| crystal | system | theory | remark | result |
|---|---|---|---|---|
| bare α-Al2O3(0001) | surface Al atom (bonded to 3 O, and to Cl of the adsorbate; 0.5 Å above the adsorbate-free surface's top heavy atom) beside the adsorbed product of the step BCl3 → BCl2* + Cl*, coverage 0.73 per nm² | r2SCAN ΔSCF on r2SCAN+rVV10 geometries | its lab check passed, but had no case like this; the product may have lower forms | Al 2p3/2 relative binding energy (substrate line set to zero) -0.60 eV; Al 2p3/2 XPS shift due to initial-state effects, measured from the substrate's own peak -0.91 eV; Al 2p3/2 final-state shift vs. the substrate line 0.31 eV |
| pristine AlN(10-10) | surface Al atom (bonded to 3 N, and to O of the adsorbate; level with the adsorbate-free surface's top heavy atom; Al-N 1.79 to 1.87 Å, Al-adsorbate O 2.02 Å; one of 2 alike) beside reacted dicobalt hexacarbonyl tert-butylacetylene (rearranged), surface coverage 0.59 nm⁻² | HSE06 ΔSCF on r2SCAN+rVV10 geometries | its lab check passed, but had no case like this; other products may be lower | Al 2p3/2 relative binding energy (substrate line set to zero) 0.80 eV |
| bare monoclinic-phase HfO<sub>2</sub> (001) substrate | Al atom (bonded to 3 C, and to O of the surface) of intact adsorbed AlEt3, surface coverage 0.95 nm⁻² | PBEsol ΔSCF on r2SCAN+rVV10 geometries | not checked against measurements; the surface is metastable, as it has a lower form; at best metastable, as a reacted form is lower | aluminum 2p3/2 binding energy minus that of aluminum bonded to 3 carbon atoms in gaseous AlEt3 -0.91 eV |
| clean β-Si<sub>3</sub>N<sub>4</sub>(10-10) surface | Al atom (in CH3Al; bonded to C, and to 3 N of the surface) of reacted AlMe3 (split into CH3Al (on N) and 2 × CH3 (on Si)), surface coverage 0.76 nm⁻² | PBEsol ΔSCF on r2SCAN+rVV10 geometries | not checked against measurements; other products may be lower | core-level shift (CLS) of Al 2p3/2 relative to aluminum coordinated to 3 C in the free AlMe3 molecule 0.17 eV |
| clean (111) surface of rhodium | Al atom (in C2H6Al; bonded to 2 C, and to 3 Rh of the surface) of the adsorbed product of the step AlMe3 → AlMe2* + Me*, surface coverage 1.01 nm⁻² | PBEsol ΔSCF on r2SCAN+rVV10 geometries | not checked against measurements; the product may have lower forms | core-level Al 2p3/2 binding-energy shift (relative to Al bonded to 3 C in gaseous AlMe3, after adding the adsorbate-free surface's work function) -1.49 eV |
| Si<sub>0.5</sub>Ge<sub>0.5</sub>(100) surface with OH bound to the Si atom and H to the Ge atom of each dimer, on alternating sides of the row | Al atom (in C5H13AlO; bonded to 2 C and O, and to O of the surface) of reacted AlMe2(OiPr) (turned into C5H14AlO2 (with OH from the slab, on Si)), surface coverage 0.82 nm⁻² | PBEsol ΔSCF on r2SCAN+rVV10 geometries | not checked against measurements; one random arrangement of the alloy; other products may be lower | Al 2p3/2 binding energy shift vs. gaseous dimethylaluminum isopropoxide (reference Al bonded to O and 2 C) -1.85 eV |
| a-SiO<sub>2</sub> functionalized with OH at 4.1 groups/nm² | Al atom (bonded to 3 O of the surface) of the adsorbed product of the step O-H* + (O)2AlMe* → (O)3Al* + CH4 (earlier: AlMe3 monomer binds at O-H and loses Me as CH4, then the grafted group loses Me as CH4 to another O-H), surface coverage 0.69 nm⁻² | r2SCAN ΔSCF on r2SCAN+rVV10 geometries | not checked against measurements; one small patch, and a learned potential made the glass; the surface is metastable, as it has a lower form; the product may have lower forms | core-level shift (CLS) of Al 2p3/2 relative to aluminum coordinated to 3 C in the free AlMe3 molecule 2.35 eV; initial-state Al 2p3/2 binding energy shift vs. Al bonded to 3 C in gas-phase AlMe3 2.60 eV; final-state part of the Al 2p3/2 CLS vs. Al bonded to 3 C in gas-phase trimethylaluminum -0.25 eV |
| pristine TiN(100) | Al atom (bonded to H and 2 C, and to N of the surface) of intact adsorbed AlHMe2, surface coverage 0.86 nm⁻² | r2SCAN ΔSCF on r2SCAN+rVV10 geometries | not checked against measurements | core-level Al 2p3/2 binding-energy shift (relative to Al bonded to H and 2 C in gaseous AlHMe2, after adding the adsorbate-free surface's work function) -3.46 eV; initial-state part of the Al 2p3/2 shift (relative to Al bonded to H and 2 C in gaseous AlHMe2, after adding the adsorbate-free surface's work function) -0.84 eV; final-state (screening) part of the Al 2p3/2 shift (relative to Al bonded to H and 2 C in gaseous AlHMe2, after adding the adsorbate-free surface's work function) -2.62 eV |